[r2SCAN] HoAgSe2 [P2_12_12_1, #19]: average volume per atom = 24.6 Å³/atom
[HSE06] Ba2CdWO6 [I4/m, #87]: average volume per atom = 14.6 Å³/atom